Simulation summary

Q: What does r²SCAN give for a (0001)-oriented Pd₃In surface (P6₃/mmc) (11.3 Å slab)?
A: The work function is 4.8 eV.

Q: What does MS-PBEl give for a neutral Mg vacancy (site 2 of 4) in Mg3Pd (P63cm) (24-atom cell)?
A: The density of states within about 0.4 eV of the Fermi level is 0.433 states/eV per atom.

Task: estimate the PET-OMat-S (machine-learned potential) result for Ru4IrPtNi2Al8 (Fmm2).
Answer: formation energy -0.8 eV per atom

Task: estimate the r²SCAN result for Co4NiVS8 (R3m).
Answer: density of states within about 0.4 eV of the Fermi level 0.238 states/eV per atom, spin polarisation near the Fermi level 0.11 % and largest spin moment on one atom 2.126 μB

Task: estimate the r²SCAN result for a (100)-oriented Li₃NbO₄ surface (I4/mmm) (6.1 Å slab).
Answer: ionization potential 6.3 eV

Task: estimate the PET-OMat-S (machine-learned potential) result for Mo₂As₃P (P1).
Answer: bulk modulus 142 GPa

Q: What does PET-OMAD-S (machine-learned potential) give for BeZn₂SeTe₂ (P3m1)?
A: The bulk modulus is 55 GPa.

Task: estimate the LDA result for a vanadium dopant on an aluminum site in rhombohedral perovskite BiAlO₃ (V doping level: 7.14%).
Answer: net spin moment of the cell 2 μB and largest spin moment on one atom 1.930 μB